amorphous Si3N4 with 4.3 NH2 and 4.3 NH per nm², etch step (*N)2SiF2 + HF(g) + H2O(g) → (*N)SiF3 + *NH + H2O(g) (HF breaking the Si-N back bond, with H2O as the proton's relay; once the site has reacted with 1 HF), at the Si that starts bonded to F at 1.59, F at 1.60, N at 1.71 and N at 1.73 Å, whose 1.71 Å bond breaks, 1.16 nm² cell
functional: r2SCAN+rVV10
remark: this method missed its lab check on barriers; its edge-sharing tetrahedra may be unusually reactive; one patch of a glass that a learned potential made; one site of one small amorphous model; the surface is metastable, as it has a lower form
E$_{TS}$ (relative to separated reactants): 0.03 eV
reverse barrier height measured from the adsorbed product state: 1.47 eV

clean surface of HfO$_{2}$ in the amorphous phase, Br atom (bonded to Hf of the surface) of reacted HBr (split into Br (on Hf) and H (on O)), surface coverage 0.84 nm⁻²
functional: r2SCAN on r2SCAN+rVV10 geometries
remark: one small patch, and a learned potential made the glass; other products may be lower
Bader charge on Br in the ground state: -0.64 e
q$_{Bader}$(Br) with the core hole (hole charge included): 0.10 e
core-hole-induced increase in the adsorbate's Bader electron count (overestimates CT): 0.26

SiH$_{3}$OC(CH$_{3}$)(CHC(CH$_{3}$)(O)) on Ir(100)
functional: RPBE//rev-vdW-DF2
remark: the same calculation in rev-vdW-DF2 missed its lab check; a lower, chelated state may have been missed
adsorbate binding energy (negative = attractive): -0.05 eV
formation energy (gas-phase reference states: CH$_{4}$, H$_{2}$O, SiH$_{4}$, H$_{2}$): 6.16 eV

AlHCl* → AlCl* + H* on the Al-terminated NiAl(100) surface
functional: optB88-vdW//rev-vdW-DF2
remark: this method puts whole depositions too far uphill
reaction energy with each species adsorbed separately: -0.34 eV